Simulation summary

CaH₂P₄O₁₂ (space group P2₁/c, no. 14) (at 300 kelvin) was studied in r2SCAN meta-GGA, where its upper cut-off frequency enclosing 50% of the integrated spectral thermal conductivity κ(ω) for 100 nm grains equals 60 cm⁻¹ and its upper cut-off frequency enclosing 90% of the integrated spectral thermal conductivity κ(ω) for 100 nm grains equals 483 cm⁻¹.
BiMgO3 (space group Pnma) was studied in r2SCAN meta-GGA, where its average volume per atom equals 12 Å3/atom.